GaSrO (P6_3/mmc) by DFT-r2SCAN => formation energy -1.73 eV per atom
K2NaSb (P63/mmc) by HSEsol => formation energy -0.51 eV per atom
FeYAsO6 (P312) by r²SCAN+U+rVV10 => volume 11.0 Å³ per atom
Fe2LiRbO4 (I4/mmm) by r²SCAN+U => density 3.77 g/cm³, energy above competing phases 318 meV/atom